silicon disulfide (space group P4₂/nmc, No. 137) by DD-RSH-CAM → theoretical Eg^dir − Eg (DD-RSH-CAM) 0.39 eV
GeSi₃O (space group P3, No. 143) by DD-RSH-CAM with spin-orbit coupling → theoretical Eg^dir − Eg (DD-RSH-CAM) 0.28 eV
SrLuMgGa₂S₆F (space group P312, No. 149) by DD-RSH-CAM with spin-orbit coupling → theoretical Eg^dir − Eg (DD-RSH-CAM) 0.41 eV
Be₇O₆S (space group R3, No. 146) by DD-RSH-CAM → theoretical Eg^dir − Eg (DD-RSH-CAM) 0.06 eV
Y₂BiScO₆ (space group R-3, No. 148) by DD-RSH-CAM with spin-orbit coupling → theoretical Eg^dir − Eg (DD-RSH-CAM) 0.00 eV
Rb₂TiSi₃O₉ (space group P6₃/m, No. 176) by DD-RSH-CAM with spin-orbit coupling → theoretical Eg^dir − Eg (DD-RSH-CAM) 0.00 eV
SiPoO₄ (space group I4₁/amd, No. 141) by DD-RSH-CAM with spin-orbit coupling → theoretical Eg^dir − Eg (DD-RSH-CAM) 0.05 eV
Sc₂IF₅ (space group Cmmm, No. 65) by DD-RSH-CAM with spin-orbit coupling → theoretical Eg^dir − Eg (DD-RSH-CAM) 0.00 eV
HfWSe₄Cl₂ (space group C2, No. 5) by DD-RSH-CAM with spin-orbit coupling → theoretical Eg^dir − Eg (DD-RSH-CAM) 0.05 eV
Mg₂CdTe₃ (space group Cc, No. 9) by DD-RSH-CAM with spin-orbit coupling → theoretical Eg^dir − Eg (DD-RSH-CAM) 0.00 eV
OsSbS (space group P2₁/c, No. 14) by DD-RSH-CAM with spin-orbit coupling → theoretical Eg^dir − Eg (DD-RSH-CAM) 0.13 eV
LiAgScInO4 (space group P21/m) by DD-RSH-CAM with spin-orbit coupling → theoretical Eg^dir − Eg (DD-RSH-CAM) 0.02 eV
SrAl₂ThO₆ (space group P4/nbm, No. 125) by DD-RSH-CAM with spin-orbit coupling → theoretical Eg^dir − Eg (DD-RSH-CAM) 0.00 eV
YPaO4 (space group C2/m) by DD-RSH-CAM with spin-orbit coupling → theoretical Eg^dir − Eg (DD-RSH-CAM) 0.02 eV
CdBe₃Te₄ (space group I-42m, No. 121) by DD-RSH-CAM with spin-orbit coupling → theoretical Eg^dir − Eg (DD-RSH-CAM) 0.00 eV
Li₂Al₂GeTe₆ (space group I-42d, No. 122) by DD-RSH-CAM with spin-orbit coupling → theoretical Eg^dir − Eg (DD-RSH-CAM) 0.00 eV